Calculated properties

compound  case  method  remark  result
low-density a-InGaZnO4 (ρ = 4.75 g/cm³)  Ga atom (bonded to 4 O; 3.24 Å from the defect) at an O vacancy holding one H (charge +1; as H on metal; the missing O was bonded to 2 In, 1 Ga and 1 Zn; nearest metals Zn at 2.1 Å, Ga at 2.2 Å, In at 2.6 Å, In at 2.7 Å and Ga at 3.3 Å)  LAK on r²SCAN geometries  such values missed their lab check; a learned potential made the glass  C_Q(⁷¹Ga) -18.0 MHz
methylated a-SiO2 slab modeling SiOCH, bearing 2.8 Si-CH3 groups and 1.4 OH groups per nm²  reaction PH2(tBu) → C4H10P* + H* (by P-H scission, with the H going to the surface's O, opening one of the surface's Si-O bonds; PH2(tBu) = (tert-butyl)phosphine), in-plane cell area 1.45 nm²  rev-vdW-DF2//r²SCAN+rVV10  r2SCAN+rVV10 missed its lab check on barriers; one patch of a glass that a learned potential made; the slab may have a lower form  activation barrier relative to the adsorbed state 2.86 eV; ΔETS (vs. separated reactants) 2.24 eV